Relaxed structures from a DFT study of the aqueous equilibrium [La(NH2OH)(H2O)7]³⁺ ⇌ [La(NH2OH)(OH)(H2O)6]²⁺ + H⁺; ligand, in any protonation state: hydroxylamine

They can include metastable forms and fragments. Learned potentials proposed many of the starting structures.

A dissolved species (18 H, 1 La, 1 N and 9 O atoms, charge +2, singlet), relaxed in B3LYP-D4 in a continuum of water:
29
pbc="F F F"
La 0.114 -0.072 0.367
N -0.916 -0.209 -2.939
O -0.601 -1.068 -1.849
H -1.898 -0.366 -3.187
H -0.372 -0.519 -3.751
O 1.706 -1.881 -0.979
O -2.447 0.718 0.349
O -1.02 -0.493 2.749
O 1.892 -1.076 2.064
O -1.273 -2.413 0.279
O -0.243 1.795 -1.421
O 2.436 1.147 -0.066
O 0.166 2.189 1.775
H -1.821 0.035 2.895
H 0.983 -1.717 -1.645
H 2.147 -0.521 2.819
H -3.091 -0.008 0.331
H -1.403 -2.213 -0.678
H 2.629 1.387 -0.986
H -0.683 2.451 2.164
H 0.54 2.284 -1.716
H 2.728 -1.376 1.675
H -0.456 -0.309 3.516
H 3.22 0.664 0.239
H 0.48 2.975 1.301
H 2.502 -1.467 -1.346
H -2.646 1.248 -0.44
H -0.518 1.184 -2.201
H -2.155 -2.367 0.68

A dissolved species (18 H, 1 La, 1 N and 9 O atoms, charge +2, singlet), relaxed in B3LYP-D4 in a continuum of water:
29
pbc="F F F"
La -0.081 -0.179 0.339
N 0.915 0.294 -3.018
O 1.254 0.964 -1.838
H 0.347 -0.58 -2.722
H 0.35 0.893 -3.635
O 2.574 -0.662 -0.198
O -0.72 2.271 -0.667
O 1.514 1.737 1.342
O -1.409 0.969 2.364
O -0.298 -1.535 -1.637
O -1.337 -2.287 1.407
O 1.158 -1.207 2.462
O -2.719 -0.146 -0.156
H 1.758 0.019 -3.541
H 2.741 -1.538 -0.577
H 2.394 -0.067 -0.971
H -0.018 2.047 -1.333
H -1.556 2.277 -1.159
H 1.3 2.617 0.993
H 2.45 1.603 1.126
H -0.84 1.286 3.084
H -2.079 0.417 2.797
H -1.104 -2.009 -1.885
H -2.147 -2.504 0.918
H -0.832 -3.115 1.443
H 0.589 -1.305 3.243
H 1.919 -0.69 2.768
H -2.934 -0.218 -1.099
H -3.189 0.647 0.148

A dissolved species (16 H, 1 La, 1 N and 8 O atoms, charge +2, singlet), relaxed in B3LYP-D4 in a continuum of water:
26
pbc="F F F"
La -0.18 -0.21 -0.006
N 2.284 1.432 -1.596
O 1.977 0.184 -0.979
H 2.469 1.256 -2.59
H 3.174 1.763 -1.207
O -0.047 2.287 -0.828
O 0.62 1.198 2.092
O -1.412 -2.458 -0.679
O -2.47 1.005 0.543
O -1.142 -0.019 -2.476
O 1.487 -2.057 0.954
O -1.245 -1.291 2.208
H -0.017 2.958 -0.131
H 0.911 2.203 -1.195
H 1.4 1.76 1.956
H 0.816 0.684 2.891
H -1.286 -2.802 -1.577
H -1.274 -3.219 -0.094
H -2.773 1.682 -0.082
H -3.241 0.435 0.697
H -0.831 0.763 -2.959
H -1.003 -0.765 -3.08
H 2.404 -1.875 0.691
H 1.516 -2.16 1.918
H -0.802 -2.073 2.573
H -1.337 -0.683 2.958

A dissolved species (14 H, 1 La, 1 N and 7 O atoms, charge +2, singlet), relaxed in B3LYP-D4 in a continuum of water:
23
pbc="F F F"
La 0.087 -0.185 -0.204
N -0.215 0.116 -2.757
O 1.116 -0.204 -2.345
H -0.544 -0.596 -3.415
H -0.205 1.009 -3.259
O 2.702 -0.108 0.273
O -1.732 -2.05 -0.646
O 0.617 2.413 -0.163
O -2.205 1.155 -0.097
O 0.774 -2.45 0.976
O 0.108 0.332 2.434
H 0.082 -3.003 1.371
H 2.976 0.162 1.164
H -0.191 -0.38 3.022
H -2.295 1.891 -0.723
H -1.943 -2.684 0.057
H 1.506 2.674 0.124
H 1.485 -2.416 1.635
H 0.01 2.975 0.344
H -0.322 1.135 2.769
H 3.224 0.443 -0.331
H -2.589 -1.758 -0.995
H -2.444 1.528 0.766

A dissolved species (18 H, 1 La, 1 N and 9 O atoms, charge +2, singlet), relaxed in B3LYP-D4 in a continuum of water:
29
pbc="F F F"
La 0.039 -0.02 0.406
N -0.594 0.061 -2.995
O -0.325 -0.856 -1.941
H -1.443 -0.256 -3.476
H 0.161 -0.023 -3.684
O 1.599 -2.01 -0.603
O -2.463 0.821 0.847
O -0.806 -0.913 2.783
O 2.082 -0.425 2.07
O -1.721 -2.056 -0.105
O -0.67 1.938 -1.188
O 2.199 1.112 -0.64
O 0.188 2.184 1.885
H -0.244 -1.586 3.199
H 1.382 -2.912 -0.324
H 2.12 0.178 2.829
H -3.135 0.127 0.766
H -1.444 -1.849 -1.035
H 2.076 1.387 -1.562
H -0.557 2.798 1.784
H -0.669 1.397 -2.061
H 2.964 -0.38 1.668
H -1.703 -1.28 2.813
H 2.991 0.552 -0.649
H 0.981 2.725 1.742
H 1.075 -1.851 -1.427
H -2.657 1.448 0.131
H -0.019 2.646 -1.305
H -1.404 -2.956 0.07

A dissolved species (18 H, 1 La, 1 N and 9 O atoms, charge +2, singlet), relaxed in B3LYP-D4 in a continuum of water:
29
pbc="F F F"
La -0.19 0.272 0.064
N 1.318 -2.632 -0.973
O 0.965 -1.406 -1.532
H 2.339 -2.761 -0.969
H 0.94 -2.629 0.034
O -1.32 0.669 2.447
O -2.146 -1.672 -0.124
O 0.227 2.918 0.126
O -0.821 0.436 -2.53
O 1.863 0.74 1.713
O -2.512 1.556 -0.222
O 0.087 -1.904 1.199
O 2.219 0.906 -1.228
H 0.332 -2.02 2.127
H -0.502 3.441 0.495
H -0.897 0.2 3.184
H 2.138 1.478 -2.006
H -3.134 1.431 0.512
H 2.112 -0.02 2.263
H -1.52 -2.066 0.54
H -0.262 -0.288 -2.866
H -3.011 1.317 -1.018
H 0.907 -3.412 -1.505
H -2.95 -1.451 0.371
H 1.016 3.208 0.61
H 2.619 0.882 1.12
H -0.53 1.23 -3.006
H 2.099 -0.015 -1.563
H -1.385 1.592 2.74

A dissolved species (16 H, 1 La, 1 N and 8 O atoms, charge +2, singlet), relaxed in B3LYP-D4 in a continuum of water:
26
pbc="F F F"
La -0.049 0.263 0.028
N 0.129 -2.511 -0.129
O -1.005 -3.097 0.507
H 0.151 -2.877 -1.086
H 0.957 -2.892 0.339
O -0.76 2.287 1.601
O 1.558 -0.407 -1.979
O 2.237 1.492 0.575
O 0.858 -0.547 2.38
O -0.14 2.4 -1.541
O -2 -0.779 0.984
O -1.628 -0.369 -2.009
H 1.814 -0.688 2.467
H -2.173 -0.603 1.919
H 2.006 0.331 -2.422
H -0.387 3.239 -1.121
H -1.706 2.502 1.578
H 2.373 1.789 1.488
H -2.277 -1.064 -1.814
H 0.448 -1.35 2.737
H -1.532 -2.271 0.787
H 1.183 -0.942 -2.697
H -1.208 -0.64 -2.841
H -0.718 2.326 -2.317
H 2.432 2.269 0.026
H -0.562 2.14 2.54

A dissolved species (16 H, 1 La, 1 N and 8 O atoms, charge +2, singlet), relaxed in B3LYP-D4 in a continuum of water:
26
pbc="F F F"
La -0.022 -0.076 -0.082
N 0.675 2.376 -0.642
O 0.519 2.142 0.762
H 1.625 2.716 -0.819
H 0.033 3.124 -0.921
O -0.995 -0.23 -2.55
O -0.854 -0.292 2.428
O 2.27 0.29 1.492
O 0.926 -2.46 0.654
O 2.009 -0.628 -1.706
O -2.309 1.3 -0.132
O -2.042 -1.843 -0.074
H -1.657 0.443 -2.779
H -0.33 -0.179 -3.254
H -0.684 0.484 2.986
H -0.466 -1.038 2.912
H 1.902 1.204 1.377
H 3.107 0.283 1.003
H 0.266 -3.124 0.91
H 1.575 -2.454 1.375
H 2.543 0.135 -1.979
H 2.648 -1.27 -1.358
H -2.375 1.984 0.554
H -3.099 0.75 -0.016
H -2.635 -1.815 -0.841
H -2.628 -1.823 0.699

A dissolved species with 12 outer waters (40 H, 1 La, 1 N and 20 O atoms, charge +2, singlet), relaxed in B3LYP-D4 in a continuum of water:
62
pbc="F F F"
La 0.268 -0.058 -0.177
N 0.346 2.407 -1.136
O 0.685 2.313 0.247
H 1.136 2.832 -1.63
H -0.452 3.042 -1.232
O -0.538 -0.892 -2.584
O -0.71 0.229 2.313
O 2.556 0.159 1.406
O 1.471 -2.433 0.439
O 2.439 0.047 -1.745
O -2.215 0.987 -0.381
O -1.506 -1.985 0.323
H -1.318 -0.36 -2.885
H 0.152 -0.817 -3.289
H -0.652 1.177 2.564
H -0.089 -0.28 2.879
H 2.871 1.09 1.404
H 3.264 -0.359 0.974
H 1.085 -3.272 0.074
H 1.374 -2.469 1.411
H 2.901 0.927 -1.774
H 3.096 -0.572 -1.351
H -2.362 1.944 -0.17
H -2.774 0.507 0.274
H -1.741 -2.536 -0.452
H -2.339 -1.652 0.715
O -1.502 -3.362 -2.079
H -2.149 -3.682 -2.724
H -1.154 -2.498 -2.423
O 0.507 -4.663 -0.752
H 0.112 -5.306 -0.144
H -0.251 -4.305 -1.275
O 3.126 2.809 0.878
H 3.232 3.594 1.434
H 2.142 2.747 0.636
O -3.312 -0.444 1.678
H -4.092 -0.421 2.279
H -2.517 -0.207 2.203
O -2.635 3.59 0.342
H -3.544 3.726 0.648
H -2.087 3.533 1.161
O 1.6 -0.599 -4.245
H 1.988 -1.434 -4.549
H 2.061 -0.39 -3.393
O -0.781 3.005 2.273
H -0.198 2.853 1.465
H -0.324 3.664 2.817
O 1.29 -1.462 3.171
H 1.692 -1.669 4.027
H 1.906 -0.836 2.722
O 3.676 2.465 -1.773
H 4.618 2.407 -1.992
H 3.641 2.695 -0.813
O 3.952 -1.663 -0.224
H 4.681 -2.291 -0.333
H 3.144 -2.185 0.007
O -2.736 0.634 -3.023
H -3.545 0.124 -3.179
H -2.703 0.785 -2.045
O -5.56 -0.411 3.276
H -5.597 -1.156 3.896
H -5.629 0.376 3.84

A dissolved species with 12 outer waters (40 H, 1 La, 1 N and 20 O atoms, charge +2, singlet), relaxed in B3LYP-D4 in a continuum of water:
62
pbc="F F F"
La -0.263 -0.129 -0.319
N 0.536 2.354 -0.482
O 0.55 1.884 0.871
H 1.489 2.636 -0.73
H -0.067 3.179 -0.531
O -1.224 0.19 -2.765
O -1.228 -0.426 2.179
O 2.591 0.834 2.337
O 1.142 -2.139 0.723
O 1.972 -0.103 -1.741
O -2.494 1.31 -0.186
O -1.867 -2.271 -0.582
H -1.528 1.124 -2.871
H -0.515 0.038 -3.439
H -1.447 0.489 2.464
H -0.463 -0.716 2.731
H 1.936 1.224 1.706
H 3.365 0.584 1.786
H 0.716 -3.013 0.539
H 1.166 -2.014 1.702
H 2.521 0.711 -1.603
H 2.567 -0.842 -1.475
H -2.471 1.766 0.683
H -3.325 0.771 -0.204
H -2.456 -2.13 -1.364
H -2.475 -2.286 0.195
O -3.492 -1.417 -2.617
H -2.756 -0.79 -2.799
H -4.03 -0.979 -1.925
O 1.523 4.095 2.183
H 2.137 3.786 2.864
H 1.186 3.266 1.761
O -2.224 2.732 -2.519
H -2.433 2.37 -1.625
H -3.083 2.886 -2.939
O 0.992 -0.215 -4.299
H 1.091 -1.105 -4.669
H 1.475 -0.233 -3.437
O -4.655 -0.337 -0.272
H -4.4 -0.93 0.473
H -5.536 0.005 -0.058
O 3.56 2.011 -1.067
H 4.172 2.342 -1.741
H 4.106 1.452 -0.465
O 4.691 0.171 0.63
H 5.614 0.078 0.909
H 4.428 -0.695 0.232
O 3.528 -2.007 -0.516
H 3.88 -2.857 -0.817
H 2.714 -2.203 0.017
O -1.671 2.283 2.24
H -0.789 2.295 1.766
H -1.694 3.053 2.827
O 1.147 -1.205 3.27
H 1.763 -0.457 3.026
H 1.437 -1.55 4.127
O -0.157 -4.346 -0.176
H -0.546 -4.978 0.447
H -0.889 -3.721 -0.404
O -3.43 -1.894 1.63
H -3.716 -2.54 2.293
H -2.672 -1.392 2.023

A dissolved species with 12 outer waters (40 H, 1 La, 1 N and 20 O atoms, charge +2, singlet), relaxed in B3LYP-D4 in a continuum of water:
62
pbc="F F F"
La -0.279 1.094 -0.429
N 0.495 -1.603 -0.352
O -0.458 -2.333 0.429
H 0.544 -2.069 -1.262
H 1.404 -1.753 0.094
O -1.237 2.647 1.494
O 1.971 0.581 -1.837
O 1.215 3.289 -0.388
O 1.406 0.698 1.624
O -1.83 2.869 -1.61
O -1.923 -0.332 0.687
O -1.081 0.068 -2.684
H 2.279 0.467 1.224
H -2.09 -0.06 1.608
H 2.304 1.387 -2.261
H -1.456 3.779 -1.572
H -1.631 2.075 2.196
H 1.406 3.476 0.557
H -1.807 -0.613 -2.668
H 1.157 -0.1 2.145
H -1.174 -1.593 0.622
H 1.798 -0.063 -2.571
H -0.335 -0.362 -3.159
H -2.009 2.695 -2.547
H 0.686 4.055 -0.702
H -0.466 3.072 1.922
O 0.896 -1.786 2.846
H 1.803 -2.066 2.567
H 0.306 -2.112 2.133
O 1.35 3.294 2.388
H 1.498 2.319 2.339
H 1.9 3.631 3.11
O -3.033 -1.812 -2.615
H -2.566 -2.601 -2.262
H -3.563 -1.471 -1.852
O -2.21 0.849 3.313
H -1.497 0.507 3.913
H -2.981 1.013 3.876
O -1.484 -3.887 -1.541
H -1.183 -3.443 -0.708
H -1.851 -4.744 -1.275
O 3.612 -0.131 0.228
H 3.135 0.075 -0.613
H 4.45 0.354 0.193
O -0.17 -0.171 4.797
H 0.275 -0.765 4.148
H 0.484 0.515 4.999
O 0.71 -3.76 -3.202
H -0.071 -3.874 -2.607
H 1.439 -4.213 -2.752
O -4.263 -0.684 -0.446
H -3.382 -0.547 0.034
H -4.765 -1.3 0.106
O 3.387 -2.367 1.852
H 3.51 -1.639 1.2
H 3.413 -3.183 1.329
O -0.52 5.275 -1.314
H -0.299 5.809 -2.094
H -0.877 5.902 -0.666
O 1.173 -1.155 -3.745
H 1.051 -2.125 -3.565
H 1.435 -1.078 -4.675

A dissolved species with 12 outer waters (40 H, 1 La, 1 N and 20 O atoms, charge +2, singlet), relaxed in B3LYP-D4 in a continuum of water:
62
pbc="F F F"
La 0.448 0.497 0.169
N 1.299 -2.17 0.202
O 0.407 -2.954 1.001
H 1.323 -2.61 -0.724
H 2.232 -2.299 0.603
O -1.196 2.237 1.309
O 2.48 0 -1.44
O 2.323 2.262 0.66
O 1.555 0.133 2.577
O 0.122 2.467 -1.638
O -1.102 -1.006 1.401
O -0.686 -0.635 -1.907
H 2.474 0.442 2.599
H -1.117 -0.786 2.344
H 2.749 0.856 -1.837
H -0.203 3.289 -1.196
H -2.152 1.982 1.217
H 2.098 2.994 1.286
H -1.383 -1.34 -1.798
H 1.566 -0.786 2.958
H -0.322 -2.244 1.243
H 2.215 -0.588 -2.183
H 0.013 -1.036 -2.481
H -0.542 2.24 -2.334
H 2.641 2.668 -0.17
H -0.976 2.228 2.269
O 2.778 2.678 -2.089
H 1.791 2.731 -2.129
H 3.121 3.235 -2.802
O 0.042 2.105 3.739
H 0.579 1.316 3.487
H -0.22 1.983 4.663
O 1.587 -2.421 3.46
H 1.128 -2.811 2.681
H 1.006 -2.602 4.214
O 1.153 -4.335 -2.73
H 0.446 -4.459 -2.05
H 1.949 -4.732 -2.343
O -0.836 -4.511 -0.833
H -0.413 -4.056 -0.06
H -1.106 -5.386 -0.515
O -0.824 4.532 -0.109
H -0.969 3.81 0.55
H -0.112 5.077 0.26
O -1.625 1.409 -3.46
H -2.561 1.586 -3.283
H -1.413 0.589 -2.95
O -3.543 -1.174 0.593
H -2.591 -1.143 0.964
H -4.064 -1.685 1.23
O -2.596 -2.504 -1.633
H -2.084 -3.283 -1.32
H -3.04 -2.135 -0.834
O -3.786 1.53 0.952
H -3.798 0.555 0.776
H -4.158 1.939 0.156
O 1.388 -1.711 -3.309
H 1.443 -1.609 -4.27
H 1.349 -2.689 -3.13
O 1.624 4.062 2.596
H 1.021 3.468 3.1
H 1.066 4.797 2.3
